First-principles data

SiClOH(a) → SiOH(a) + Cl(a) on the Si-terminated (112) face of the tetragonal polymorph of MoSi2 by harmonic transition-state theory on r2SCAN+rVV10//rev-vdW-DF2 (remark: the same calculation in rev-vdW-DF2 missed its lab check on barriers; the surface itself rearranges; a lower minimum than the products' lies just after the saddle) → base-10 logarithm of the per-site reverse rate constant in s⁻¹ at 300 °C and unit coverages 6.7
gas-phase reaction e + AlH(NH2)2 → Al(NH2)2 + H⁺ + 2e by CCSD(T)//ωB97X-D3(BJ) (remark: not checked against measurements) → reaction threshold energy from thermochemistry at 0 K 17.33 eV
dissociative attachment process e + MoClBr3 → Br + MoClBr2⁻ in the gas phase by B2GP-PLYP-D3(BJ)//ωB97X-D3(BJ) (remark: not checked against measurements) → reaction threshold energy from thermochemistry at 0 K 0.51 eV
encounter complex for gas-phase conversion of RhCl(CO)2 and Si2H6 into RhH(CO)2 and SiH3SiH2Cl by ligand exchange, S = 0 by PBE0-D3(BJ)//ωB97X-D3(BJ) (remark: not checked against measurements) → 298 K enthalpy referenced to the isolated reactants -91.9 kJ/mol
Si(SiH3)3-SiH3 + CH3CO3H reaction (aqueous Si-Si oxidation, cluster model of Si), concerted oxidation with 3 additional explicit waters, etchant concentration 1 mol L⁻¹ by ωB97M-V/SMD//B3LYP-D4 (remark: this method missed its lab check) → Eel(reactant complex) − Eel(separated reactants) -26.9 kJ/mol, electronic energy of the transition state relative to the separated reactants (2 Si-O bonds form, Si-Si breaks, O-O breaks and 3 H transfers) 51.6 kJ/mol, electronic energy of the product complex relative to the isolated reactants -506.4 kJ/mol
an O vacancy in a stack of amorphous Al2O3 between Mo(110) electrodes with 6.2 more O per nm², 3.9 Å from the electrode's outer plane at interface 2, in the amorphous Al2O3, at a site bonded to 3 Al, 8.9×10¹³ per cm² by LAK (remark: one site in one model; includes a wider rearrangement of the stack; only its sign was checked against measurements) → electron barrier shift (positive for an increase in effective work function) -0.48 eV
clean (100)-oriented TiN surface, reaction [C4H9O3P]H* + RuO4 → [C4H9O3P]ORuO2(OH)* at a full inhibitor layer of butylphosphonic acid (bound by BuPO3H2 → PC4H10O3* + ½ H2; 5.6 per nm²), supercell area 1.78 nm², p_gas = 10 Pa by transition-state theory on rev-vdW-DF2//r2SCAN+rVV10 (remark: not checked against measurements; an unconfirmed saddle; its electronic state is in doubt; the adsorbed precursor is ionized, so this holds only at about one per cell; with estimated vibrations) → activation energy for reaction out of the adsorbed state from the Arrhenius equation at 250 °C 1.31 eV, common logarithm of the forward reaction rate coefficient (per second, from the adsorbed state) at 250 °C -1.8
beta-Si3N4 (0001) (clean surface), surface N atom (bonded to 2 Si, and to Si of the adsorbate; 0.2 Å below the adsorbate-free surface's top heavy atom) beside reacted SiH2Cl2 (split into ClH2Si (on N and Si) and Cl (on Si)), adsorbed at an areal density of 0.67/nm² by r2SCAN on r2SCAN+rVV10 geometries (remark: the surface is metastable, as it has a lower form; other products may be lower) → ground-state q_Bader(N) -2.30 e, Bader charge on core-ionised N, counting the hole's positive charge -1.73 e
SiOCH, modeled as methylated amorphous SiO2 with 2.8 Si-CH3 and 1.4 OH per nm², FC6H4NH2 adsorbed, 1.45 nm² of surface per supercell by rev-vdW-DF2//r2SCAN+rVV10 (remark: not checked against measurements; one patch of a glass that a learned potential made; the slab may have a lower form) → adsorption energy for molecular (undissociated) adsorption, negative if favourable -0.91 eV
Ti at the Σ13 (431)[-111] symmetric tilt grain boundary in bcc Mo, one solute atom per 1.01 nm² by RPBE (remark: only its sign in r2SCAN was checked against measurements) → Rice-Wang change in work of separation per solute atom, solute at its most stable site on either fracture surface (negative if embrittling) -0.06 eV
a-InGaZnO4 at a low density of 5.53 g/cm³, O atom (bonded to 5 Zn at 2.00 to 2.31 Å), undefected host, quenched structure no. 4 by LAK on r2SCAN geometries (remark: such values missed their lab check; a learned potential made the glass) → ¹⁷O NMR quadrupolar coupling parameter C_Q 2.59 MHz
Mo(HF)(NH)F* on the Mo/N-terminated β-Mo2N(001) surface by optB88-vdW//rev-vdW-DF2 (remark: the same calculation in rev-vdW-DF2 missed its lab check; some starts fell apart, so it may be short-lived) → E_form using solid Mo and HF, NH3 and H2 gases as references -2.07 eV
HF on the (001) face of fluorinated monoclinic HfO2 with 7.6 bridging F/nm², coverage 0.95 per nm², reacted: split into F (on Hf) and H (on O), 1 F-H bond opened by r2SCAN+rVV10 (remark: one of several forms of this termination; the surface is metastable, as it has a lower form) → shortest interfacial F-Hf bond, adsorbate F to substrate Hf 1.92 angstrom, shortest interfacial H-O bond, adsorbate H to substrate O 0.96 angstrom
Al substituting for Ga near the a-HfO2/a-InGaZnO4 interface, z = 6.4 Å into amorphous InGaZnO4, with z = 0 at interface 1 by r2SCAN (remark: one site in one model; shallow levels aren't counted) → thermodynamically stable charge state for all Fermi levels in the gap of amorphous InGaZnO4 0.00 e
gaseous GeBr⁻, triplet, anion of: bromogermylidyne radical by PBE0-D3(BJ)//ωB97X-D3(BJ) (remark: the singlet is spin-contaminated, so the true gap is probably about twice this) → ΔE(triplet → singlet) excluding zero-point energy 0.25 eV
Ru(0001) (clean surface), reaction Ru(tmm)(CO)3 → C7H5O3Ru* + H* (by C-H scission; Ru(tmm)(CO)3 = tricarbonyl(trimethylenemethane)ruthenium) at a full inhibitor layer of acetylacetone (enol) (bound by Hacac → C5H7O2* + ½ H2; 2.5 per nm²), supercell area 1.57 nm², p_gas = 10 Pa by transition-state theory on optB88-vdW//r2SCAN+rVV10 (remark: not checked against measurements; assumes that the H is carried off; with estimated vibrations) → log10 of the site-normalized net reaction rate in s⁻¹ at 150 °C, with competing channels neglected -16.1, log10 of the site-normalized net reaction rate in s⁻¹ at 250 °C, with competing channels neglected -13.3, log10 of the site-normalized net reaction rate in s⁻¹ at 350 °C, with competing channels neglected -11.3